DFT results

Formula & Space group & Case & Functional & Remark & Result \\
\hline
Sn5S7 & P-3m1 & +0.8% biaxial strain in the (0001) plane & r2SCAN+rVV10 & - & D(E) averaged from about 0.4 eV below to about 0.4 eV above E$_{F}$ 0.347 states/eV per atom; mean biaxial stress (tension positive) 0.715 GPa \\
Rb$_{2}$TlTb$_{3}$S$_{6}$ & C2/m, no. 12 & under an applied pressure of 1 GPa & TASK & - & maximum site-projected spin moment 5.815 Bohr magnetons \\
Rh2Co3 & I4/mmm & at 6 GPa & WC & - & D(E) averaged from about 0.2 eV below to about 0.2 eV above E$_{F}$ 1.276 states/eV per atom; spin polarization near E$_{F}$ -22.62 %; maximum site-projected spin moment 1.757 Bohr magnetons \\
MnRh$_{5}$Ga$_{6}$ & Immm, no. 71 & - & PET-OMat-S (machine-learned potential) & - & V/N 13.7 Å3/atom \\
Tl$_{3}$Ga$_{3}$Se$_{4}$Te$_{2}$ & - & sheet & r2SCAN meta-GGA & - & mean NN distance 2.582 Å; thickness between the outermost atoms 5.737 Å; length of lattice vector a 4.019 Å; b 21.11 Å; ⟨d$_{NN}$⟩ (Tl site, 4-fold coordination) 2.793 Å \\
SrCu$_{3}$Ge$_{4}$O$_{12}$ & Im-3, no. 204 & - & revTPSS & doubtful & reciprocal of the direction-averaged inverse hole effective mass 4.231 m_e \\
InGaS3 & Cmc21 & -1.2% biaxial strain in the (010) plane & r2SCAN+D3(BJ) & - & reciprocal of the direction-averaged inverse hole effective mass 0.821 m_e; energy relative to the unstrained structure 2.965 meV atom⁻¹; mean biaxial stress (tension positive) -1.757 GPa \\
Ti$_{2}$NbCoSi$_{4}$ & Pmmm, no. 47 & - & vdW-DF2 & doubtful: it relaxed to a cell whose proportions differ from the given one's by over 8% & V/N 15.2 Å3/atom \\
La$_{2}$NiAlO$_{6}$ & R-3, no. 148 & - & MACE-MPA-0 (machine-learned potential) & - & lowest optical phonon frequency at Γ (imaginary shown as negative) 59.25 cm-1 \\
RuZr$_{5}$N$_{5}$ & C2/m, no. 12 & +3% [100] uniaxial strain & r2SCAN meta-GGA & - & D(E) averaged from about 0.4 eV below to about 0.4 eV above E$_{F}$ 0.505 states/eV per atom; tension-positive uniaxial stress 5.629 GPa \\
GeSiO$_{4}$ & P-42$_{1}$m, no. 113 & +0.8% isotropic strain within the (001) plane & r2SCAN meta-GGA & - & V/N 8.6 Å3/atom \\
Sc5NiAg4 & P4/mmm & - & HSE06 hybrid DFT & - & D(E) averaged from about 0.2 eV below to about 0.2 eV above E$_{F}$ 0.595 states/eV per atom \\
Ga$_{3}$SiCP$_{2}$N & Pm, no. 6 & - & r2SCAN meta-GGA & - & length of lattice vector a 5.773 Å; b 3.415 Å; c-axis lattice parameter 6.093 Å; density ρ 4.496 g/cc; mean NN distance 2.045 Å; cell angle beta (conventional cell) 90.07 ° \\
Sc$_{6}$TeSe$_{4}$ & C2/m, no. 12 & - & DFT-LDA & - & calculated band-gap energy 0.00 eV \\
USbBi & P4/nmm, no. 129 & - & SCAN+rVV10 & - & net spin moment 0.00 μ_B/atom \\
Ti$_{2}$TaV$_{3}$C$_{4}$ & P-3m1, no. 164 & - & r2SCAN meta-GGA & - & formation energy from the elements -0.62 eV/atom \\